First-principles data

CaMoMnP2 (calcium molybdenum manganese phosphide) in I-4m2, no. 119 by DFT (PBEsol) => DOS near EF (about ±0.2 eV) 0.655 states/eV per atom, spin polarization near the Fermi level -4.38 %, largest atomic spin magnetic moment 2.300 Bohr magnetons
ordered Zr0.5Ti0.5PdSi in R3m, no. 160 by SevenNet-0+D3(BJ) (machine-learned potential) => formation enthalpy -0.70 eV per atom